[r2SCAN] DyOF (R-3m), at 300 K: third- to second-order force ratio F3/F2 in percent at classical thermal displacements = 15, Γ_4ph as a percentage of Γ_total for heat-carrying phonons = 5, percentage contribution of tunneling to thermal conductivity = 4